orthorhombic Y2CuSe (#63)
functional: r²SCAN
remark: metallic, and in good metals electrons carry most of the heat
K/μ: 2.16
longitudinal sound velocity: 4.66 km s⁻¹
shear-wave speed c_s: 2.49 km s⁻¹
average speed of sound: 2.79 km s⁻¹
Debye temperature: 292 K
amorphous limit of the lattice thermal conductivity: 0.66 W/m-K

cubic Rb3BiO3 (#198)
functional: r²SCAN
mean Bader atomic volume of rubidium: 27.0 Å³
mean Bader atomic volume of bismuth: 31.0 Å³
mean Bader atomic volume of oxygen: 19.2 Å³

AgPb(CO3)2 (C2/c)
functional: r²SCAN
ΔE to next VB (same spin): 0.00 eV

monoclinic K3AgF7 (#8)
functional: r²SCAN
⟨μ_spin(Ag)⟩ including induced moments: 1 μ_B

hexagonal EuHg3 (#194)
functional: r²SCAN
Eu 5d PDOS per atom integrated over occupied states: 2.2
centre of gravity of the occupied Eu 5d states with respect to the Fermi energy: -2.89 eV
Eu 4f PDOS per atom integrated over occupied states: 6.9
centre of gravity of the occupied Eu 4f states with respect to the Fermi energy: -0.51 eV
Hg 5d PDOS per atom integrated over occupied states: 9.9
centre of gravity of the occupied Hg 5d states with respect to the Fermi energy: -7.63 eV

orthorhombic HoPt (#62)
functional: r²SCAN
unscreened plasma frequency: 4.05 eV
root mean square (RMS) electron velocity on the Fermi surface: 5.11 ×10⁵ m/s
electrical resistivity times electron MFP: 16.2 ×10⁻¹⁶ Ω m²
ħω_p,min: 3.35 eV
Drude plasma energy (maximum over directions): 4.51 eV
product of bulk resistivity and mean free path (ρ_0λ) along the optimal axis: 13.2 ×10⁻¹⁶ Ω m²

tetragonal CaSc2Pd9 (#123)
functional: r²SCAN
main component V_zz of the EFG tensor at Ca: 0.12 ×10²¹ V/m²
η of the EFG at Ca: 0.00
magnitude of e²qQ/h at the Ca site: 0.117 MHz
highest NQR transition frequency for Ca: 0.025 MHz
main component V_zz of the EFG tensor at Sc: -0.09 ×10²¹ V/m²
η of the EFG at Sc: 0.00

orthorhombic BiNiSe (#31)
functional: r²SCAN
N(E_F): 0.48 per eV per atom

cubic Sc3Zn3O (#227)
functional: r²SCAN
unscreened intraband plasma energy: 1.67 eV
lowest plasmon energy: 13.19 eV
plasmonic figure of merit −ε′/ε″ at 633 nm: 0.29
solar absorptance of an opaque sample: 46 %
visible light transmittance of a 10 nm film: 35 %
avg. Im ε_inter for λ from 800 to 2500 nm: 35

LaAu11Ga (C2/m)
functional: r²SCAN
D(E_F) with spin-orbit interaction: 0.30 per eV per atom

orthorhombic CaPdGa4 (#51)
functional: r²SCAN
absorption cross section per unit volume of a small sphere in water from 400 to 700 nm: 10 μm²/μm³
absorption cross section per unit volume of a small sphere in water from 700 to 1350 nm: 3.0 μm²/μm³

rhombohedral SrLa2Ni (#160)
functional: r²SCAN
theoretical energy band gap: 0.00 eV